Simulation summary

Compound & Space group & Case & Theory & 4th shortest Ni–N interatomic distance [Å] \\
\hline
wurtzite AlN & P63mc & Ni_i, defect charge +1, spin magnetic moment 1 μB & PBEsol & 2.51 \\